Simulation summary

tetragonal Sr2HfSnO6 [#124] / r²SCAN+rVV10 (remark: doubtful: it includes the strain energy of another functional's geometry) / formation energy per atom: -3.2 eV/atom
MnFePtNi [Pmmm] / GGA-PBEsol (remark: not the ground state) / formation energy per atom: -0.1 eV/atom
orthorhombic MnCoB2 [#31] / WC (remark: doubtful: it includes the strain energy of another functional's geometry) / formation energy per atom: -0.4 eV/atom
hexagonal CrVS4 [#187] / PET-OMat-S (machine-learned potential) (remark: doubtful: it includes the strain energy of another functional's geometry) / formation energy per atom: -0.7 eV/atom